[GGA-PBEsol] Mn8Co10NiPd (I4/mmm), at 7.5 GPa: lattice parameter a = 3.910 Å, cell parameter along the c axis = 28.24 Å, ρ_calc = 9.186 g/cc, mean NN distance = 2.387 Å, shortest Co–X distance (X in the first shell) = 2.337 Å, largest Co–ligand distance in the first coordination shell = 2.789 Å
[PET-OMat-S (machine-learned potential)] YIn4 (P21/m): K_0 = 46 GPa